Calculated properties

Cu2MnGeSe4 (I-42m), Co substituting for Cu, 1 in 8 by MACE-MPA-0 (machine-learned potential) → substitution energy 0.75 eV
AgAl8 (I4/mmm), (100) surface, 12.8 Å film by DFT (r2SCAN) → calculated band gap 0.00 eV
KMoPO5Cl (P4/nmm), (100) surface, 12.9 Å film by HISS → calculated band gap 3.73 eV
Ru2Rh(10-11) surface (P-3m1), 9.2 Å thick film by DFT (LDA) → work function 4.97 eV
MgSc2HfN4 (P2/m), neutral Hf vacancy (V_Hf), supercell of 32 atoms by DFT-PBEsol → density of states within about 0.4 eV of the Fermi level 0.406 states/eV per atom
Mg3AgIn12 (P4/mmm), neutral In vacancy (site 1 of 5), 32-atom cell by hybrid DFT (HSE06) → density of states within about 0.4 eV of the Fermi level 0.391 states/eV per atom
V3W5 (Im-3m), Mo on the W site (Mo_W) (next to 8 W), 1/20 substitution by r2SCAN+SOC → substitution energy -0.01 eV
Ca2Au3Sn2 (C2/m), neutral Sn vacancy (V_Sn) (13-fold site), supercell of 42 atoms by hybrid DFT (HSE06) → density of states within about 0.4 eV of the Fermi level 0.259 states/eV per atom
Ag4Zn2Al (Cmmm), Sn on the Al site (Sn_Al), 1/4 substitution by hybrid DFT (HSE06) → density of states within about 0.4 eV of the Fermi level 0.241 states/eV per atom
LaZrPd2(110) surface (P4/mmm), 4.7 Å thick film by DFT-PBEsol → density of states within about 0.2 eV of the Fermi level 1.238 states/eV per atom
Cd3Sn2PbAs3Sb3 (Cm) by r2SCAN+rVV10+SOC (remark: doubtful: it includes the strain energy of another functional's geometry) → energy of mixing from CdSnAsSb and CdPbAsSb in the R3m structure -0.323 meV/atom
Ta5Si3 (Fmmm), Au on the Ta site (Au_Ta) (site 1 of 3), 1/20 substitution by DFT (r2SCAN) → lattice constant a 9.195 Å, lattice constant b 9.200 Å, lattice constant c 11.93 Å, mean distance from the doped site to its 4 nearest neighbours 2.529 Å, change in volume per atom -0.095 %
Ta2Cr2MoFe (C2/m) by AM05 → net moment 0.32 μB/atom
K2NiF4-type Ca2SiO4(100) surface (I4/mmm), 3.6 Å thick film by hybrid DFT (HSE06) → calculated smallest direct gap 4.803 eV
Sr4SnP(101) surface (P4/mmm), 17.4 Å thick film by r2SCAN+D3(BJ)-ATM+SOC (remark: doubtful: it includes the strain energy of another functional's geometry) → surface energy 0.52 J/m2
ZrSn3S8 (P3m1) by SCAN+rVV10 (remark: doubtful: it includes the strain energy of another functional's geometry) → energy of formation -0.84 eV/atom
Ba2AgSi, (11-20) film, about 9 Å thick (on the ordered crystal's own axes), with Cu for the outermost Ag by hybrid DFT (HSE06) → net moment 0.00 μB/atom
Ag2InAsSe4 (Aem2) by hybrid DFT (HSE06) → hole mass (harmonic mean over directions) 1.273 m_e
Cd4Hg2Se5Te (Cm), neutral Cd vacancy (V_Cd) (site 4 of 4), relative to the pure elements, supercell of 36 atoms by AM05 (remark: doubtful: it includes the strain energy of another functional's geometry) → defect formation energy 2.76 eV
Cd5STeSe3 (Pm) by PET-OMat-S (machine-learned potential) → transverse speed of sound in a polycrystal 1.708 km/s, elastic Debye temperature 183.1 K
Ba3NiN2O (P4/mmm), neutral O vacancy (V_O), relative to the pure elements, supercell of 28 atoms by DFT-PBEsol → defect formation energy 5.26 eV
Fe15Pd (Pm-3m), neutral Pd on the Fe site (Pd_Fe) (site 1 of 4), supercell of 32 atoms by LDA (VWN) → density of states within about 0.4 eV of the Fermi level 0.995 states/eV per atom, spin polarisation near the Fermi level -2.48 %, net spin moment of the cell 72.59 μB, largest spin moment on one atom 2.576 μB
K2NaInP2 (C2/c), neutral K vacancy, 24-atom cell by HSEsol (remark: doubtful) → net spin moment of the cell 0.000 μB, largest spin moment on one atom 0.045 μB
Ca4Ag2InGa(11-20) surface (R-3m), 7.8 Å thick film by DFT-PBEsol → work function 3.35 eV
Hf2ZnC(001) surface (Cmcm), 6.7 Å thick film by DFT (r2SCAN) → calculated band gap 0.00 eV
Pd15AuIn4 (P4/mmm), neutral Pd vacancy (V_Pd) (site 1 of 6), relative to the pure elements, supercell of 40 atoms by r2SCAN+rVV10 → defect formation energy 1.22 eV
H2Cu3O2F4 (P21/c), Cl substituting for O, 1 in 8 by MACE-MPA-0 (machine-learned potential) (remark: not the ground state) → substitution energy 1.34 eV
CdC2O4 (P21/c), Si on the C site (Si_C), dopant: Si, 25% by evGW0@r2SCAN → calculated widest gap near the Fermi level 5.622 eV, calculated gap between filled and empty levels 5.622 eV
ScMnPt2 (P4/mmm), Mo on the Mn site (Mo_Mn), 1/8 substitution by PBEsol+DMFT → largest lasting moment of a d shell in the paramagnet 3.787 μB, largest instantaneous moment of a d shell 3.901 μB
BaAg4Sb2 (P42/mnm) by vdW-DF3-opt2 (remark: doubtful: it includes the strain energy of another functional's geometry) → energy of formation -0.32 eV/atom
Pt2PdSn6(10-10) surface (P-3m1), 15.7 Å thick film by hybrid DFT (HSE06) → work function 4.44 eV
Ag20FeCu11 (I4mm) by DFT (LDA) → density of states within about 0.4 eV of the Fermi level 0.372 states/eV per atom, spin polarisation near the Fermi level -24.20 %, largest spin moment on one atom 2.880 μB